strontium copper cobalt fluoride (SrCuCo2F8) [Cmmm, orthorhombic] was studied in r2SCAN+U, where its electron band mass equals 20.00 m_0.